Calculated properties

In4Ga3AlAs8 in Pm, neutral As vacancy (site 7 of 8), 32-atom cell, from the pure elements
functional: DFT (PBEsol)
formation enthalpy: 2.5 eV

intermetallic MgTiNi4 in F-43m, No. 216, neutral vacancy on the Mg sublattice, 24-atom cell, from the pure elements
functional: MACE-MPA-0 (machine-learned potential)
formation enthalpy: 2.2 eV

Sr4N2HBr in R-3m, No. 166, neutral vacancy on the H sublattice, 32-atom cell, from the pure elements
functional: HSE06 hybrid DFT
remark: doubtful: it includes the strain energy of another functional's geometry
formation enthalpy: 1.1 eV

intermetallic AuCuSn2 in P-3m1, No. 164, neutral vacancy on the Au sublattice (next to 2 Au and 6 Sn), 36-atom cell, from the pure elements
functional: HSE06 hybrid DFT
remark: doubtful: it includes the strain energy of another functional's geometry
formation enthalpy: 0.5 eV

lanthanum cobalt copper carbide La2CoCuC in P4/mmm, No. 123, neutral vacancy on the Co sublattice, 30-atom cell, from the pure elements
functional: DFT-LDA
remark: doubtful: it includes the strain energy of another functional's geometry
formation enthalpy: 3.2 eV

tantalum niobium nitride Ta2NbN3 in P6_3/mmc, No. 194, neutral vacancy on the Nb sublattice, 48-atom cell, from the pure elements
functional: DFT (PBEsol)
formation enthalpy: 3.2 eV

intermetallic TaFe2Ni9 in P4/mmm, No. 123, neutral vacancy on the Fe sublattice, 48-atom cell, from the pure elements
functional: N12
remark: doubtful: it includes the strain energy of another functional's geometry
formation enthalpy: 1.6 eV

intermetallic MgPt4Pd4 in I4/mmm, No. 139, neutral Pt-on-Pd antisite defect, 27-atom cell, from the pure elements
functional: mBEEF
remark: doubtful: it includes the strain energy of another functional's geometry
formation enthalpy: 0.0 eV